Simulation summary

1. Ta4Nb3V in P4/mmm, #123: PET-OMat-S (machine-learned potential) (remark: without LO-TO splitting) highest zone-center phonon 204 cm⁻¹
2. ordered In0.2Ga0.8P0.4As0.6 in R3m, #160: MACE-MPA-0 (machine-learned potential) (remark: without LO-TO splitting) highest zone-center phonon 351 cm⁻¹
3. ordered Cd0.75Hg0.25S0.5Te0.5 in P3m1, #156: MACE-MPA-0 (machine-learned potential) (remark: without LO-TO splitting) highest zone-center phonon 246 cm⁻¹
4. Mg2Hg5S7 in R3m, #160: DFT (PBEsol) (remark: without LO-TO splitting) highest zone-center phonon 357 cm⁻¹
5. Si3C in Imm2, -4.5% biaxial strain in the (001) plane: r2SCAN meta-GGA (remark: without LO-TO splitting) highest zone-center phonon 701 cm⁻¹
6. CaIn2O4 in Cmcm, #63, (100) biaxial strain, ε∥ = +1.5%, ε⊥ = 0: SevenNet-l3i5+D3(BJ) (machine-learned potential) (remark: without LO-TO splitting) highest zone-center phonon 576 cm⁻¹
7. AlB2-type NbB2 in P6/mmm, #191, under biaxial strain of +0.8% in the (10-10) plane: HSE06 hybrid DFT (remark: without LO-TO splitting) highest zone-center phonon 831 cm⁻¹
8. Ca2Cd2AsS2Cl in Imm2: DFT (PBEsol) (remark: without LO-TO splitting) highest zone-center phonon 366 cm⁻¹
9. Rb2ZnF4 in I4/mmm, on the lattice of Rb2CdF4: MACE-MPA-0 (machine-learned potential) (remark: without LO-TO splitting) highest zone-center phonon 386 cm⁻¹
10. ScAg3As2O8 in C2/m, #12: r2SCAN meta-GGA (remark: without LO-TO splitting) highest zone-center phonon 855 cm⁻¹
11. NiCuPb2 in P-3m1, #164, lattice parameters set to NiCuSb2 values: HSE06 hybrid DFT (remark: without LO-TO splitting) highest zone-center phonon 221 cm⁻¹
12. CaLaAuCu in F-43m, #216: DFT (PBEsol) (remark: without LO-TO splitting) highest zone-center phonon 176 cm⁻¹
13. SnP3 in Pmm2, #25, lattice parameters set to SnAs3 values: r2SCAN meta-GGA (remark: without LO-TO splitting) highest zone-center phonon 344 cm⁻¹
14. AgSi in Immm, #71: MACE-MPA-0 (machine-learned potential) (remark: without LO-TO splitting) highest zone-center phonon 366 cm⁻¹
15. Zr3AgZn2 in P4/mmm, #123: r2SCAN meta-GGA (remark: without LO-TO splitting) highest zone-center phonon 184 cm⁻¹
16. YScAl2N4 in P2/m, #10: PET-MAD-S 1.6 (machine-learned potential) (remark: without LO-TO splitting) highest zone-center phonon 721 cm⁻¹
17. BiSbTe2I2 in Pm, #6: rVV10 (remark: without LO-TO splitting) highest zone-center phonon 157 cm⁻¹
18. WSi2C3 in Imm2, #44, +1.5% strain applied along the [001] axis: DFT (PBEsol) (remark: without LO-TO splitting) highest zone-center phonon 750 cm⁻¹
19. Ir5Ni in P4/mmm, #123, under biaxial strain of -2% in the (110) plane: DFT (PBEsol) (remark: without LO-TO splitting) highest zone-center phonon 277 cm⁻¹
20. RuNi3Si8 in Pm-3m, #221: DFT (PBEsol) (remark: without LO-TO splitting) highest zone-center phonon 443 cm⁻¹
21. ordered Mg0.5Cd0.5GeAs2 in I-4, #82, +2% [100] uniaxial strain, lateral dimensions fixed: r2SCAN meta-GGA (remark: without LO-TO splitting) highest zone-center phonon 285 cm⁻¹
22. AgCuZnSiSe4 in I-4, #82: HSE03+SOC (remark: without LO-TO splitting) highest zone-center phonon 412 cm⁻¹
23. Sr2PdSe in R-3m, #166: PET-OMat-S (machine-learned potential) (remark: without LO-TO splitting) highest zone-center phonon 150 cm⁻¹
24. La3AgAl3Ge2 in P-62m: PET-MAD-S 1.6 (machine-learned potential) (remark: without LO-TO splitting) highest zone-center phonon 211 cm⁻¹
25. V2TiO5 in Cmcm: PET-OMat-S (machine-learned potential) (remark: without LO-TO splitting) highest zone-center phonon 719 cm⁻¹
26. CaPbTe2 in P4/mmm: r2SCAN meta-GGA (remark: without LO-TO splitting) highest zone-center phonon 152 cm⁻¹
27. ZrV2B6 in P6/mmm, #191: PET-OMAD-S (machine-learned potential) (remark: without LO-TO splitting) highest zone-center phonon 977 cm⁻¹
28. Mo2P3 in P-6m2, #187: r2SCAN meta-GGA (remark: without LO-TO splitting) highest zone-center phonon 558 cm⁻¹
29. Mn2GaGe in I4mm, #107: DFT (PBEsol) (remark: without LO-TO splitting) highest zone-center phonon 383 cm⁻¹
30. Ba2Sr2As2O in I4/mmm, #139: HSE06 hybrid DFT (remark: without LO-TO splitting) highest zone-center phonon 312 cm⁻¹
31. YGaF6 in Fm-3m, +1% biaxial strain in the (001) plane: r2SCAN meta-GGA (remark: without LO-TO splitting) highest zone-center phonon 636 cm⁻¹
32. Sr2AuAs in Fm-3m, #225, lattice parameters set to Ca2AuAs values: DFT (PBEsol) (remark: without LO-TO splitting) highest zone-center phonon 164 cm⁻¹